DFT results

Formula & Space group & Case & Theory & Remark & Substitution energy [eV] \\
\hline
beta-silicon nitride & - & point defect O$_{\mathrm{N}}$ (site 1 of 2), 1 out of 16 & vdW-DF-cx & doubtful: it includes the strain energy of another functional's geometry & 1.40 \\
BaMg$_{2}$P$_{2}$ & P$\bar{3}$m1, No. 164 & point defect Ag$_{\mathrm{Mg}}$, 1 out of 12 & DFT-PBEsol & - & 1.88 \\
YPtBi & F-43m & Sb substituting for Bi, 1 in 8 & DFT (r2SCAN) & - & -0.58 \\
černýite (CCdTS) & - & point defect N$_{\mathrm{S}}$, 1 out of 16 & PET-OMAD-S (machine-learned potential) & - & 2.09 \\
LiPd$_{7}$ & Fm$\bar{3}$m, No. 225 & point defect Ga$_{\mathrm{Li}}$, 1 out of 4 & DFT-PBEsol & doubtful & -0.71 \\
CsCl-type LaZn & - & point defect In$_{\mathrm{Zn}}$, 1 out of 16 & vdW-DF2 & doubtful: it includes the strain energy of another functional's geometry & 0.20 \\
GeSi$_{11}$ & P3m1, No. 156 & point defect B$_{\mathrm{Si}}$ (site 9 of 11), 1 out of 44 & PET-OMat-S (machine-learned potential) & - & 0.67 \\
ordered YSc$_{0.5}$Al$_{0.5}$N$_{2}$ & R$\bar{3}$m, No. 166 & point defect Si$_{\mathrm{N}}$ (next to 3 Al and 3 Y), 1 out of 16 & DFT-PBE & - & 3.21 \\